First-principles data

At the LDA level, Sn3Pb3S4Se2 (P3m1, No. 156) (remark: doubtful: the gap is so narrow that the bands may be inverted) shows a directionally averaged hole effective mass (harmonic mean) of 0.168 m0. According to rMGGAC, Al3BAs4 (R3m) has a directionally averaged hole effective mass (harmonic mean) of 0.286 m0. According to PBEsol+D3(BJ), C22H8S6 (P-1) (remark: doubtful) has a directionally averaged hole effective mass (harmonic mean) of 3.764 m0. At the r2SCAN level, ordered Mg0.25Cd0.25Zn0.5O (R3m, No. 160) (+3% equibiaxial strain in (11-20)) shows a directionally averaged hole effective mass (harmonic mean) of 0.693 m0, an energy relative to the unstrained structure of 15.22 meV/atom and an average of the two in-plane principal stresses (tension taken as positive) of 6.405 GPa. According to WC, ordered In0.5Al0.5Sb (P3m1, No. 156) has a directionally averaged hole effective mass (harmonic mean) of 0.072 m0. According to LDA, C14H14F2N2OZn (P-1, No. 2) (remark: doubtful) has a directionally averaged hole effective mass (harmonic mean) of 1.899 m0. At the rMS-RPBEl level, KLi2ICl2 (I-42m, No. 121) (constrained to the Li2TlICl2 lattice) (remark: doubtful) shows a directionally averaged hole effective mass (harmonic mean) of 2.527 m0. According to LDA, krypton (Im-3m, No. 229) (remark: doubtful) has a directionally averaged hole effective mass (harmonic mean) of 1.393 m0.